DFT results

LaThZn [No. 46] by PBEsol → bulk modulus 59 GPa
Nowotny–Juza lithium zinc phosphide by r²SCAN → bulk modulus 70 GPa
Si2CGe [R3m], neutral Ge-on-Si antisite (next to 1 C), 28-atom cell by r²SCAN → mean outward shift of the defect site's first shell of neighbours 0.043 Å, largest shift of a host atom 0.055 Å
LiAg$_2$Cd [No. 123] by PET-MAD-S 1.6 (machine-learned potential) → lowest optical phonon at the zone centre (negative if imaginary) 88.77 cm⁻¹
ordered Si$_{0.5}$Ge$_{0.5}$ [No. 45] by r²SCAN (remark: doubtful: it includes the strain energy of another functional's geometry) → energy of formation 0.20 eV per atom
MgAlB$_4$ [No. 71], Ga atom occupying an Al lattice site, site fraction 1/4 by r²SCAN → substitution energy 1.53 eV
GaAl2As2Sb [P3m1] by PBEsol → volume 24.9 Å³ per atom
IrPtO4 [P-421m] by MACE-MPA-0 (machine-learned potential) → lowest optical phonon at the zone centre (negative if imaginary) 72.35 cm⁻¹
trigonal Zn3SSeTe [P3m1] by PET-OMat-S (machine-learned potential) → lowest optical phonon at the zone centre (negative if imaginary) 39.59 cm⁻¹
Zr2TaC [P63/mmc], O substituting for C, 25% O by PBEsol → density of states within about 0.4 eV of the Fermi level 0.812 states/eV per atom
WMo$_2$(001) [No. 69], 6.7-Å-thick slab by SevenNet-0 (machine-learned potential) → surface energy 2.82 J/m²
Sc2AlN3 [Cmc21], (100) surface, 16.0 Å film by PBEsol → mean distance to the nearest neighbour 1.965 Å, distance between the film's outermost nuclei 14.04 Å, shortest distance between two atoms 1.884 Å